DFT results

GeSi3O8 in #154 by DFT-r2SCAN (remark: signs depend on the cell's orientation) → d11 coefficient for second-harmonic generation 0.60 pm/V
Cu2InAlS4 in #121 by DFT-r2SCAN (remark: signs depend on the cell's orientation) → d14 coefficient for second-harmonic generation 5.82 pm/V
Li2SiF6 in #150 by DFT-r2SCAN (remark: signs depend on the cell's orientation) → d11 coefficient for second-harmonic generation -0.01 pm/V
Zn2SiO4 in I-42d by DFT-r2SCAN (remark: signs depend on the cell's orientation) → d14 coefficient for second-harmonic generation 0.22 pm/V
CaZn2Ti2O7 in #44 by DFT-r2SCAN (remark: signs depend on the cell's orientation) → d31 coefficient for second-harmonic generation -10.3 pm/V, d32 coefficient for second-harmonic generation -9.31 pm/V, d33 coefficient for second-harmonic generation 3.51 pm/V
Sr3WO6 in #9 by DFT-r2SCAN (remark: signs depend on the cell's orientation) → d11 coefficient for second-harmonic generation 0.92 pm/V, d32 coefficient for second-harmonic generation -0.36 pm/V, d13 coefficient for second-harmonic generation -0.28 pm/V, d12 coefficient for second-harmonic generation 0.19 pm/V, d31 coefficient for second-harmonic generation -0.12 pm/V, d33 coefficient for second-harmonic generation 0.06 pm/V
ZnIn2Te2Se2 in #1 by DFT-r2SCAN (remark: signs depend on the cell's orientation) → d32 coefficient for second-harmonic generation -4.13 pm/V, d22 coefficient for second-harmonic generation 4.06 pm/V, d13 coefficient for second-harmonic generation -1.52 pm/V, d31 coefficient for second-harmonic generation 0.29 pm/V
Cd4SeS3 in R3m by DFT-r2SCAN (remark: signs depend on the cell's orientation) → d33 coefficient for second-harmonic generation 22.5 pm/V, d22 coefficient for second-harmonic generation 14.9 pm/V, d31 coefficient for second-harmonic generation -9.10 pm/V
Sm3CuSiS7 in #173 by DFT-r2SCAN (remark: signs depend on the cell's orientation) → d33 coefficient for second-harmonic generation 3.28 pm/V, d31 coefficient for second-harmonic generation 0.48 pm/V
BaZnF4 in Cmc21 by DFT-r2SCAN (remark: signs depend on the cell's orientation) → d32 coefficient for second-harmonic generation -0.07 pm/V, d31 coefficient for second-harmonic generation -0.03 pm/V, d33 coefficient for second-harmonic generation -0.01 pm/V
LiSiBO4 in I-4 by DFT-r2SCAN (remark: signs depend on the cell's orientation) → d14 coefficient for second-harmonic generation -0.44 pm/V, d31 coefficient for second-harmonic generation 0.07 pm/V
CsB3O5 in #19 by DFT-r2SCAN (remark: signs depend on the cell's orientation) → d14 coefficient for second-harmonic generation -1.15 pm/V